Computed values

The reaction Ge-Se + H2 → Ge-H + H-Se of one molecule with one Ge-Se bond in GeSe (amorphous) (single site selected for low ETS, d(Ge–Se) = 2.53 Å, θ(Ge–Se–Ge) = 99°, attacked Ge bonded to 2 Se + 1 Ge, leaving Se to 2 Ge) was studied in r2SCAN on r2SCAN+rVV10 geometries (remark: barely checked against measurements; a learned potential made the glass; probably about 0.2 eV too low, to judge by coupled cluster on molecules; the highest of 2 saddles; a higher saddle may lie on the way), where its transition state energy ETS (referenced to the free gas and pristine glass) equals 0.93 eV and its ETS − E(lowest state of the molecule beside the bond) equals 0.82 eV.

Within r2SCAN+rVV10, the reaction S-S + HCl → S-Cl + H-S of one molecule with one S-S bond in amorphous GeS2 (at one 2.05 Å bond picked for a low transition state, with the attacked S bonded to 1 S and 1 Ge, and the leaving S to 1 S and 1 Ge at an angle of 100° to the bond) (remark: barely checked against measurements; a learned potential made the glass; probably about 0.2 eV too low, to judge by coupled cluster on molecules; the highest of 2 saddles; the attacked bond doesn't fully break) is found to have a transition state energy ETS (referenced to the free gas and pristine glass) of 1.37 eV and an ETS − E(lowest state of the molecule beside the bond) of 1.55 eV.